Calculated properties

crystal	symmetry	case	functional	electron affinity [eV]
half-Heusler ScNiSb	F-43m	(110) slab, 8.5 Å thick layer	hybrid DFT (HSE06)	3.4